Computed values

crystal  case  method  remark  drop in κ_lat at T = 300 K [%]  Δ(1/κ) at 300 K [m K/kW]
α-aluminium oxide  Fᵢ defect, charge state -1, free-carrier scattering neglected, defect concentration 1 × 10²⁰ cm⁻³, directionally averaged  r²SCAN + T-matrix and Boltzmann transport  this method missed its lab check on dopants that give free carriers; the defect's scattering is probably a little low  17  5.1